DFT results

Formula; Symmetry; System; Method; Remark; Result
FeAu5; C2/m; -; PET-OMat-S (machine-learned potential); -; "arithmetic mean of the Voigt and Reuss shear moduli 18.97 GPa; VRH-averaged elastic modulus E 54.33 GPa; Poisson's ratio (Hill) 0.432; aggregate compressional wave velocity VP 3.066 km/s; transverse elastic wave velocity in the polycrystal 1.063 km/s; elastic Debye temperature θD 139.5 K"
Mg3ZnO4; Pmmm; (100) in-plane biaxial strain of +2%; PET-OMat-S+D3(BJ) (machine-learned potential); -; "total energy per atom referenced to zero strain 8.444 meV per atom; ⟨σ∥⟩ (tension positive) 6.934 GPa"
hafnium nitride (HfN); P-62m; (0001) in-plane biaxial strain of -3%; r2SCAN; doubtful: the average over energy may be far from the value at the Fermi level itself, and can even change the other way; electronic DOS in a window of about ±0.2 eV centered on the Fermi energy 0.397 states/eV per atom
Ti4AuTl3; P4/mmm; -; r2SCAN; -; "volumetric mass density 10.99 g/cm3; mean distance to the closest neighbouring atom 2.945 Å; lattice parameter a 3.034 Å; c 16.43 Å; ⟨dNN⟩ (Tl site, 12-fold coordination) 3.024 Å"